First-principles data

[HSE06 hybrid DFT] SnS2 (tin disulfide), sheet: electron affinity = 5.24 eV
[DFT (PBEsol)] MgPbCSe (R3m): cell volume per atom = 22.7 Å³ per atom